Calculated properties

When the cadmium mercury zinc telluride CdHgZn₂Te₄ (R3m) is calculated with GGA-PBEsol (remark: doubtful), the κL,c(300 K) is 1.298 W m⁻¹ K⁻¹.
When the thallium indium sulfide Tl₇InS₄ (P3m1) is calculated with HSE, the calculated bandgap is 0.7 eV.
When the In-Ni-Sn compound InNiSn (F4̄3m) is calculated with GGA-PBEsol, the bulk modulus K is 94 GPa.
When Ga₄N₃As (P3m1) is calculated with r²SCAN+D4, the calculated bandgap is 0.0 eV.